Task: estimate the r²SCAN with semicore states result for an O atom (bonded to 2 In and 1 Ga at 1.82 to 2.23 Å) in a-InGaZnO (In:Ga:Zn = 2:3:1) (quenched structure 7, no defects) (remark: such values missed their lab check; a learned potential made the glass).
Answer: C_Q(¹⁷O) -3.16 MHz

Q: What does DFT-r2SCAN give for a defect pair of substitutional Y on the La site and H in an interstitial position in hexagonal lanthanum oxide (charge +1, C1 symmetry, local vibrational mode: the 2nd highest of 3, a bend or wag of H across its bond to O)?
A: The harmonic frequency shift on replacing the defect's hydrogen with deuterium is -328.1 cm⁻¹ and the H/D wavenumber ratio in the harmonic approximation on deuteration of the defect is 1.403.